Computed values

With r2SCAN meta-GGA, we obtain for KAlS2 [C2/c] (remark: doubtful) a reciprocal of the direction-averaged inverse hole effective mass of 2.368 m0.
With r2SCAN+rVV10, we obtain for C1 Ca1 Mn1 O6 Si1 [R3, no. 146] (remark: doubtful) a reciprocal of the direction-averaged inverse hole effective mass of 5.500 m0.
Calculations on S3 Se3 Ti1 Zr1 [Pm, no. 6] with r2SCAN+D3(BJ) yield a reciprocal of the direction-averaged inverse hole effective mass of 0.516 m0, a Γ-point frequency of the computational cell's topmost phonon branch of 445.3 cm^-1 and an E<sub>mix</sub> (ref. ZrTiS<sub>6</sub> and ZrTiSe<sub>6</sub>, both Pm) of 7.510 meV atom⁻¹.
With PBEsol+D4+SOC, we obtain for Na2 Sb2 Th1 [P-3m1, no. 164] (remark: doubtful) a reciprocal of the direction-averaged inverse hole effective mass of 0.349 m0.
Calculations on Cs1 Rb1 S1 [P4<sub>2</sub>/mmc, no. 131] with GAM yield a reciprocal of the direction-averaged inverse hole effective mass of 2.400 m0, a G<sub>H</sub> of 4.47 GPa, a VRH-averaged elastic modulus E of 12.17 GPa, an elastic stiffness constant C<sub>11</sub> of 22.08 GPa and an elastic stiffness constant C<sub>12</sub> of 13.12 GPa.
With rVV10, we obtain for KH2I [Pmmn] (remark: doubtful) a reciprocal of the direction-averaged inverse hole effective mass of 1.302 m0.
Calculations on ordered Ba<sub>0.5</sub>Sr<sub>0.5</sub>Si<sub>2</sub> [F-43m, no. 216] with WC yield a reciprocal of the direction-averaged inverse hole effective mass of 0.281 m0.
Calculations on Ge1 Mg2 N4 Si1 [I-4, no. 82] with r2SCAN meta-GGA (remark: doubtful) yield a reciprocal of the direction-averaged inverse hole effective mass of 1.417 m0.
With r2SCAN+D3(BJ)-ATM, we obtain for Cs2HOCl [P21/m] (remark: doubtful) a reciprocal of the direction-averaged inverse hole effective mass of 4.040 m0.
Calculations on Ag2 Fr1 Rb1 Te2 [P-3m1, no. 164] with r2SCAN meta-GGA yield a reciprocal of the direction-averaged inverse hole effective mass of 0.180 m0.
Calculations on CsZnP [P63/mmc] with DFT (PBEsol) yield a reciprocal of the direction-averaged inverse hole effective mass of 0.190 m0, a G<sub>H</sub> of 26.16 GPa, a VRH-averaged elastic modulus E of 63.99 GPa, an elastic stiffness constant C<sub>11</sub> of 99.62 GPa and an elastic stiffness constant C<sub>12</sub> of 28.91 GPa.
Calculations on Na2TeBr4I2 [C2/m] with optB86b-vdW yield a reciprocal of the direction-averaged inverse hole effective mass of 3.047 m0.